Calculated properties

According to PBEsol on HSE06 geometries, Mg-site Fe in MgO [Fm-3m] (charge +2, spin 2, about D4h symmetry, nucleus: Mg with 6 O at 2.05 to 2.16 Å, 3.01 Å from the atom with the most spin, mean of 8 alike) has a quadrupole coupling eQVzz/h of ²⁵Mg of 2.22 MHz and a net spin on the atom (in its Voronoi cell) of 0.002 electrons.